Calculated properties

According to PBEsol on HSE06 geometries, a zinc–vacancy defect pair (Zn_{Ga}–V_{N}) in wurtzite gallium mononitride (P63mc) (charge +1, spin 1/2, about Cs symmetry, nucleus: Ga with 4 N at 1.93 to 1.98 Å, 3.07 Å from the atom with the most spin, mean of 2 alike) (remark: this charge is never the stable one) has a ⁶⁹Ga quadrupolar coupling constant CQ of 9.94 MHz and a net unpaired spin inside the atomic Voronoi polyhedron of 0.004 electrons.